Calculated properties

Task: estimate the r2SCAN+rVV10 result for Zr₃MoN₅ (P1̄, #2).
Answer: calculated density 7.00 g/cm³, formation energy with respect to competing phases 26 meV atom⁻¹, crystal binding energy relative to isolated atoms 6.90 eV/atom and density of states at the Fermi energy 0.06 per eV per atom

Task: estimate the r2SCAN result for face-centered cubic magnesium metal.
Answer: magnetization M 0.00 μ_B/atom

Task: estimate the r2SCAN+rVV10 result for AgCu₂SbO₄ (Immm, #71).
Answer: magnetization M 0.00 μ_B/atom

Q: What does r2SCAN give for ordered K₀.₅Na₀.₅AgNO₃F (Imm2, #44)?
A: The E_f is -1.02 eV/atom.

Task: estimate the r2SCAN result for superfluorous phase B (Mg₁₀Si₃O₁₄F₄).
Answer: calculated bandgap energy 5.90 eV

Task: estimate the r2SCAN+rVV10 result for GaNbWS5 (P-1).
Answer: magnetization M 0.00 μ_B/atom

Task: estimate the r2SCAN+rVV10 result for CoNi₂Zn₂P₂S₂ (R3m, #160) (remark: the magnetic order is undecided).
Answer: magnetization M 0.11 μ_B/atom

Q: What does r2SCAN give for Ru₂MnAl (Fm3̄m, #225)?
A: The elastic shear modulus is 141 GPa and the Young modulus is 349 GPa.

Task: estimate the r2SCAN result for Sr₂AlIrS₅ (Pnma, #62).
Answer: calculated minimum direct band gap 0.60 eV

Q: What does r2SCAN give for LiMn₂Al (Fm3̄m, #225)?
A: The volume is 14.6 Å³ per atom.

Q: What does r2SCAN+U give for SrGdCoMnO₆ (P1, #1)?
A: The largest atomic magnetic moment is 6.89 Bohr magnetons, the μ0M is 1.46 T and the min(E_non-FM) − EFM is 1 meV per magnetic atom.

Q: What does r2SCAN give for InRuO₃ (R32, #155)?
A: The calculated density is 7.40 g/cm³, the formation energy with respect to competing phases is 189 meV atom⁻¹, the crystal binding energy relative to isolated atoms is 4.72 eV/atom and the density of states at the Fermi energy is 0.05 per eV per atom.